{"compound": "ζ-Ti4N3", "method": "r²SCAN", "V/N [Å3/atom]": 11}
{"compound": "GaAs0.25Sb0.75/Al0.4375Ga0.5625As0.5Sb0.5 on GaAs0.25Sb0.75(001)", "method": "HSE06+SOC", "electron barrier from GaAs0.25Sb0.75 into Al0.4375Ga0.5625As0.5Sb0.5 [eV]": 0.265, "hole barrier from GaAs0.25Sb0.75 into Al0.4375Ga0.5625As0.5Sb0.5 [eV]": 0.313, "calculated band gap of GaAs0.25Sb0.75 [eV]": 0.570, "calculated band gap of Al0.4375Ga0.5625As0.5Sb0.5 [eV]": 1.15}
{"compound": "AlxGa1−xN (x = 0.25)/GaN heterostructure, (0001) orientation, at the in-plane lattice constant of GaN", "method": "HSE06+SOC", "remark": "this method failed a lab check: barrier for holes", "hole barrier from Al0.25Ga0.75N into GaN [eV]": -0.184}
{"compound": "AlInN2 (100) [wurtzite (11-20)]/PbF2 (110)", "method": "r²SCAN+rVV10", "work of separation W_sep [J m-2]": 1.65, "smallest cross-interface atomic separation [Å]": 1.76, "interfacial dipole shift [eV]": 1.45}
{"compound": "NbGa3 (001)/YTaO4 (001), fit 3", "method": "r²SCAN+rVV10", "remark": "this method failed a lab check: work of separation", "work of separation W_sep [J m-2]": 1.57}
{"compound": "La5Os2O12", "space_group": "C2/m", "method": "r²SCAN", "first-step magnesium uptake by weight of starting material [%]": 0.8}
{"compound": "monolayer GaTe on WSi2(110)", "method": "r²SCAN+rVV10 with HSE06 band edges", "remark": "this method failed a lab check: a barrier's change between two contacts, against spectra", "electron barrier height [eV]": 0.459, "hole barrier height [eV]": 1.66}
{"compound": "ZnCl2 (010) with a hexagonal MoTe2 (0001) overlayer", "method": "r²SCAN+rVV10 with HSE06 band edges", "hole barrier from MoTe2 into ZnCl2 [eV]": 3.70, "electron barrier from ZnCl2 into MoTe2 [eV]": -0.655}
{"compound": "bilayer CuTe2I", "method": "r²SCAN+rVV10", "remark": "this method failed a lab check: normal stiffness", "k_n [GPa/nm]": 50.2}
{"compound": "NbFeSb (110) with a TiPtSn (110) overlayer", "method": "r²SCAN+rVV10 with HSE06 band edges", "hole barrier from TiPtSn into NbFeSb [eV]": 0.445, "electron barrier from NbFeSb into TiPtSn [eV]": 0.395}
{"compound": "ZnSe (110) with a BiScO3 (010) overlayer", "method": "r²SCAN+rVV10 with HSE06 band edges", "hole barrier from BiScO3 into ZnSe [eV]": -1.17, "electron barrier from ZnSe into BiScO3 [eV]": 0.0696}
{"compound": "ilmenite-type CaSnO3 (0001)/TeO3 (0001)", "method": "r²SCAN+rVV10", "interfacial dipole shift [eV]": -2.62}
{"compound": "Al (110)/AlGaAs2 (100) [zincblende (110)]", "method": "r²SCAN+rVV10", "remark": "this method failed a lab check: work of separation", "work of separation W_sep [J m-2]": 1.16}
{"compound": "rhombohedral oxyfluoride-type YOF (0001)/Nb (110) interface", "method": "r²SCAN+rVV10", "remark": "this method failed a lab check: a work of adhesion's change between two substrates", "work of separation W_sep [J m-2]": 0.640, "interfacial work of adhesion (bounded above by 2γ of the metal) [J m-2]": 0.640, "Young contact angle θ_Y [deg]": 138}
{"compound": "NaBr (100)/hexagonal CdSe (10-10)", "method": "r²SCAN+rVV10", "work of separation W_sep [J m-2]": 0.253, "smallest cross-interface atomic separation [Å]": 2.80, "interfacial dipole shift [eV]": -0.785}
{"compound": "Pm-3m Sr3BiN(110) on P-4m2 InGaSb2(100) [zincblende (110)]", "method": "r²SCAN+rVV10", "work of separation W_sep [J m-2]": 0.731, "smallest cross-interface atomic separation [Å]": 2.14, "interfacial dipole shift [eV]": -2.81}